Calculated properties

compound  symmetry  theory  result
Na₂Cr₂HfS₆  C2/m, No. 12  r²SCAN shifted to the HSE06 gap  refractive index in the long-wavelength limit 2.55; electronic contribution to the dielectric constant 6.48; n(589 nm) 2.80; zero-frequency electronic birefringence Δn(0) 0.338; birefringence Δn at 589 nm 0.511; photon energy at which the direct absorption coefficient reaches 1 μm⁻¹ 2.69 eV
LiFe₅O₈  P4₃32, No. 212  r²SCAN+U  spin splitting between the valence band edges 0.35 eV; onset of opposite-spin states above the bottom of the conduction band 0.52 eV
C12H9Cl4NO  P-1  r²SCAN+rVV10  energy separation between the two highest valence bands 0.06 eV
Na₃Ca₂TaO₆  C2/m, No. 12  r2SCAN  n(Ta 5d) per atom summed over filled states 2.4; mean energy of the filled tantalum 5d states measured from the valence band edge -2.83 eV; n(O 2p) per atom summed over filled states 5.2; mean energy of the filled oxygen 2p states measured from the valence band edge -1.36 eV
C₁₁H₁₂N₂O₂  P1̄, No. 2  r²SCAN+rVV10  formation energy -0.1 eV per atom
SrGeAs₂  I4̄2d, No. 122  r²SCAN+rVV10  minimum germanium–arsenic bond distance d_min 2.41 Å; minimum strontium–arsenic bond distance d_min 3.14 Å
Cu₂(SeH)Se  C2/m, No. 12  r²SCAN+rVV10  interband imaginary permittivity ε″ at 0.5 eV 30; interband imaginary permittivity ε″ at 0.75 eV 23; interband imaginary permittivity ε″ at 1 eV 12; interband imaginary permittivity ε″ at 1.25 eV 7.0; interband imaginary permittivity ε″ at 1.5 eV 3.8; interband imaginary permittivity ε″ at 2 eV 1.6
C17H10F5FeNO  P21  r²SCAN+rVV10  formation energy -0.3 eV per atom
Rb₂Pu₂ZrS₆  C2/m, No. 12  r²SCAN+rVV10  Zr quadrupolar coupling constant C_Q (absolute value) 4.42 MHz; Zr NQR frequency ν_NQR (highest line) 1.32 MHz
BaMg4Mn6O15  Im-3m  r²SCAN+U  V/N 11 A^3/atom
Sc₄Pd₂AgZn  R3̄m, No. 166  r2SCAN  mean Bader basin volume V_Bader of Sc 11.5 Å³; mean Bader basin volume V_Bader of Pd 27.4 Å³; mean Bader basin volume V_Bader of Ag 25.2 Å³; mean Bader basin volume V_Bader of Zn 22.1 Å³
Sc₃SnN  Pm3̄m, No. 221  r2SCAN  Sc 3d projected DOS at the Fermi level (states/eV per Sc atom) 0.84; Sn 5s projected DOS at the Fermi level (states/eV per Sn atom) 0.009; Sn 5p projected DOS at the Fermi level (states/eV per Sn atom) 0.12; N 2p projected DOS at the Fermi level (states/eV per N atom) 0.050